Computed values

| crystal | case | functional | remark | core-level Ru 3d5/2 binding-energy shift (relative to the substrate's own line) [eV] |
|---|---|---|---|---|
| clean (110)-oriented RuAl surface | surface Ru atom (bonded to 6 Al and 4 Ru, and to C of the adsorbate; 0.1 Å above the adsorbate-free surface's top heavy atom; one of 4 alike) beside intact adsorbed MgCp2, at a coverage of 1.00/nm² | PBEsol ΔSCF on r2SCAN+rVV10 geometries | its lab check passed, but had no case like this; partly dissociated, with a bond stretched by over 18%; at best metastable, as a reacted form is lower | -0.03 |